DFT results

## Zn at the Σ5 symmetric tilt grain boundary on the (310) plane with [001] tilt axis in fcc Ir, solute on the Ir site 1.8 Å away from the interface plane, boundary area of 0.94 nm² per solute atom
r2SCAN meta-GGA results
remark: this method missed its lab check
E_seg relative to a substitutional site in bulk Ir (negative if bound): -0.16 eV